{"compound": "orthorhombic SrPbO3", "method": "DFT (r2SCAN)", "computed gap's slope with the logarithm of the volume [eV]": -3.03, "gap's slope with pressure [meV per GPa]": 24.4, "computed least direct gap's slope with the logarithm of the volume [eV]": -3.03}
{"compound": "Mn2 O6 Sn1", "space_group": "P-31m", "method": "DFT (r2SCAN)", "computed gap's slope with the logarithm of the volume [eV]": -3.84, "gap's slope with pressure [meV per GPa]": 16.8, "computed least direct gap's slope with the logarithm of the volume [eV]": -4.34, "growth of the moments for 1% more volume [%]": 0.27}